Crystal  Symmetry  Theory  Result
tetragonal Ca2ZnAl  P4/mmm  r²SCAN  field gradient Vzz (Ca) -1.05 ×10²¹ V/m²; field gradient's asymmetry (Ca) 0.49; quadrupole coupling size (Ca) 1.03 MHz; highest NQR line (Ca) 0.215 MHz; field gradient Vzz (Zn) -0.95 ×10²¹ V/m²; field gradient's asymmetry (Zn) 0.00
CrFeB  Fmmm  r²SCAN  field gradient Vzz (B) 1.11 ×10²¹ V/m²; field gradient's asymmetry (B) 0.44; quadrupole coupling size (B) 1.09 MHz; highest NQR line (B) 0.565 MHz
orthorhombic V12RuGe3  Pmmm  r²SCAN  field gradient Vzz (Ru) 2.03 ×10²¹ V/m²; field gradient's asymmetry (Ru) 0.78; quadrupole coupling size (Ru) 22.6 MHz; highest NQR line (Ru) 6.19 MHz
orthorhombic Ba3AuGa  Fmmm  r²SCAN  field gradient Vzz (Ga) -5.06 ×10²¹ V/m²; field gradient's asymmetry (Ga) 0.40; quadrupole coupling size (Ga) 20.9 MHz; highest NQR line (Ga) 10.7 MHz
rhombohedral Sr3Pd7Ga2  R-3m  r²SCAN  field gradient Vzz (Ga) -8.55 ×10²¹ V/m²; field gradient's asymmetry (Ga) 0.00; quadrupole coupling size (Ga) 35.3 MHz; highest NQR line (Ga) 17.7 MHz
monoclinic Rb2NpBr4F2  C2/m  r2SCAN+U  field gradient Vzz (Rb) 1.98 ×10²¹ V/m²; field gradient's asymmetry (Rb) 0.60; quadrupole coupling size (Rb) 6.38 MHz; highest NQR line (Rb) 3.37 MHz; field gradient Vzz (Br) 11.6 ×10²¹ V/m²; field gradient's asymmetry (Br) 0.65
orthorhombic BaMgAu2  Pnma  r²SCAN  field gradient Vzz (Ba) 1.88 ×10²¹ V/m²; field gradient's asymmetry (Ba) 0.97; quadrupole coupling size (Ba) 10.8 MHz; highest NQR line (Ba) 6.16 MHz; field gradient Vzz (Mg) 0.66 ×10²¹ V/m²; field gradient's asymmetry (Mg) 0.64
triclinic CsGaSn2F8  P-1  r²SCAN  field gradient Vzz (Cs) 11.0 ×10²¹ V/m²; field gradient's asymmetry (Cs) 0.79; quadrupole coupling size (Cs) 0.910 MHz; highest NQR line (Cs) 0.182 MHz; field gradient Vzz (Ga) 3.29 ×10²¹ V/m²; field gradient's asymmetry (Ga) 0.33